| Compound | Symmetry | Case | Functional | Remark | Result |
|---|---|---|---|---|---|
| AlMoTiC(11$\bar{2}$0) surface | P6$_{3}$mc | 7.5-Å-thick slab | HSE | - | average DOS within approximately ±0.2 eV of the Fermi level 0.332 states/eV per atom |
| Co$_{4}$IrRu(010) surface | Amm2 | 6.5-Å-thick slab | HSE | doubtful: the cells may be in different spin or electronic states, so their differences needn't come from the stated change | average DOS within approximately ±0.2 eV of the Fermi level 0.377 states/eV per atom; DOS spin polarization near E$_{F}$ 14.82 % |
| SnZn$_{2}$Sc$_{2}$(100) surface | P4/mbm | 13.6-Å-thick slab | LDA | - | average DOS within approximately ±0.2 eV of the Fermi level 0.724 states/eV per atom |
| PdCoTi$_{2}$ | P4/mmm | - | r²SCAN | - | average DOS within approximately ±0.2 eV of the Fermi level 0.838 states/eV per atom; average electron speed at the Fermi level 2.596 10⁵ m/s; DOS spin polarization near E$_{F}$ 21.43 %; max. atomic spin moment m$_{s}$ 1.344 μB |
| La2Pt2In | P4/mbm | (100) surface, 7.8 Å film | r²SCAN | doubtful | average DOS within approximately ±0.2 eV of the Fermi level 0.674 states/eV per atom |
| PdPtSc$_{2}$ | - | film with its surfaces parallel to the (110) planes, approx. thickness 9 Å, Li instead of the outermost Pd | GGA-PBEsol | - | average DOS within approximately ±0.2 eV of the Fermi level 0.865 states/eV per atom |
| V$_{2}$Ta$_{2}$CN$_{3}$(11$\bar{2}$0) surface | P3m1 | 4.7-Å-thick slab | GGA-PBEsol | - | average DOS within approximately ±0.2 eV of the Fermi level 0.510 states/eV per atom |
| Al$_{2}$AgAu$_{2}$Sr | - | film with its surfaces parallel to the (11$\bar{2}$0) planes, approx. thickness 9 Å, Mg instead of the outermost Ag | GGA-PBEsol | doubtful | average DOS within approximately ±0.2 eV of the Fermi level 0.417 states/eV per atom |
| Zn$_{4}$YSr$_{3}$(110) surface | P4/mmm | 5.3-Å-thick slab | vdW-DF-C09 | doubtful | average DOS within approximately ±0.2 eV of the Fermi level 0.688 states/eV per atom |
| AuZr$_{2}$B$_{2}$(110) surface | Cmmm | 9.1-Å-thick slab | optB88-vdW | - | average DOS within approximately ±0.2 eV of the Fermi level 0.636 states/eV per atom |
| YAu4Zn3 | R-3m | (10-10) surface, 5.1 Å film | GGA-PBEsol | - | average DOS within approximately ±0.2 eV of the Fermi level 0.480 states/eV per atom |
| MgHfSn2 | R-3m | (10-10) surface, 5.7 Å film | optB86b-vdW | doubtful | average DOS within approximately ±0.2 eV of the Fermi level 0.604 states/eV per atom |
| CuAuPt$_{4}$(110) surface | P4/mmm | 9.8-Å-thick slab | HSE | - | average DOS within approximately ±0.2 eV of the Fermi level 0.659 states/eV per atom |
| CuPd$_{4}$(110) surface | I4/mmm | 5.8-Å-thick slab | r²SCAN | doubtful | average DOS within approximately ±0.2 eV of the Fermi level 1.637 states/eV per atom |
| Nb2Se3 | P3m1 | sheet, 1 layer | r2SCAN+D3(BJ) | - | average DOS within approximately ±0.2 eV of the Fermi level 0.452 states/eV per atom |
| Hf2ZrNbN4 | I-4m2 | (100) surface, 9.0 Å film | HSE | - | average DOS within approximately ±0.2 eV of the Fermi level 0.236 states/eV per atom |
| HfNb2B4 | Immm | - | r2SCAN+SOC | - | average DOS within approximately ±0.2 eV of the Fermi level 0.144 states/eV per atom |
| Cu2NiO3 | Pmmn | (100) surface, 5.9 Å film | GGA-PBEsol | not the ground state | average DOS within approximately ±0.2 eV of the Fermi level 0.610 states/eV per atom; DOS spin polarization near E$_{F}$ -9.33 %; max. atomic spin moment m$_{s}$ 1.055 μB |
| Al$_{4}$Cr(101) surface | I4/m | 12.1-Å-thick slab | GGA-PBEsol | - | average DOS within approximately ±0.2 eV of the Fermi level 0.550 states/eV per atom; DOS spin polarization near E$_{F}$ -8.99 %; max. atomic spin moment m$_{s}$ 2.019 μB |
| RhSr$_{6}$Sb$_{2}$ | P$\bar{6}$2m | - | r²SCAN | - | average DOS within approximately ±0.2 eV of the Fermi level 0.750 states/eV per atom |
| SnInZr(001) surface | Cmcm | 6.2-Å-thick slab | v2-sregTM | - | average DOS within approximately ±0.2 eV of the Fermi level 0.710 states/eV per atom |
| Bi$_{2}$LaSb$_{2}$(001) surface | Cmcm | 7.1-Å-thick slab | HSE | - | average DOS within approximately ±0.2 eV of the Fermi level 0.424 states/eV per atom |
| RhLa$_{2}$(11$\bar{2}$0) surface | R$\bar{3}$m | 10.6-Å-thick slab | GGA-PBEsol | - | average DOS within approximately ±0.2 eV of the Fermi level 1.056 states/eV per atom |
| Ir$_{4}$Ru$_{5}$(100) surface | I4/mmm | 8.0-Å-thick slab | LDA | - | average DOS within approximately ±0.2 eV of the Fermi level 1.347 states/eV per atom |
| ScHfAu4 | P4/mmm | (110) surface, 7.5 Å film | GGA-PBEsol | - | average DOS within approximately ±0.2 eV of the Fermi level 0.586 states/eV per atom |
| Pd$_{2}$RuHf$_{3}$ | P4/mmm | - | r2SCAN+SOC | - | average DOS within approximately ±0.2 eV of the Fermi level 0.614 states/eV per atom |
| Al$_{2}$Ni$_{3}$Co$_{2}$(001) surface | C2/m | 11.2-Å-thick slab | r²SCAN | - | average DOS within approximately ±0.2 eV of the Fermi level 0.651 states/eV per atom; DOS spin polarization near E$_{F}$ -35.29 %; max. atomic spin moment m$_{s}$ 1.923 μB |
| MoTa$_{2}$(100) surface | C2/m | 4.0-Å-thick slab | r²SCAN | doubtful | average DOS within approximately ±0.2 eV of the Fermi level 1.415 states/eV per atom |
| Ti$_{2}$V$_{2}$O$_{7}$(010) surface | C2/m | 12.8-Å-thick slab | r²SCAN | - | average DOS within approximately ±0.2 eV of the Fermi level 0.297 states/eV per atom; DOS spin polarization near E$_{F}$ 99.99 %; max. atomic spin moment m$_{s}$ 1.822 μB |
| Sn$_{2}$Al$_{2}$Sr$_{3}$(100) surface | Immm | 8.9-Å-thick slab | r²SCAN | - | average DOS within approximately ±0.2 eV of the Fermi level 0.688 states/eV per atom |
| Au$_{4}$Y$_{2}$Mg$_{3}$ | - | film with its surfaces parallel to the (10$\bar{1}$0) planes, about 8 Å thick, orientation given in the ordered crystal's axes, with copper in place of the outermost gold | HSE | - | average DOS within approximately ±0.2 eV of the Fermi level 0.393 states/eV per atom |
| ZnCu$_{5}$Au$_{4}$ | - | film with its surfaces parallel to the (100) planes, about 13 Å thick, orientation given in the ordered crystal's axes, with platinum in place of the outermost gold | WC | - | average DOS within approximately ±0.2 eV of the Fermi level 0.320 states/eV per atom |